DFT results

Q: What does r²SCAN+rVV10 with HSE06 band edges give for a bilayer with WSi2N4 on top of WTeSe?
A: The conduction band lineup (WSi2N4 measured from WTeSe) is 0.925 eV.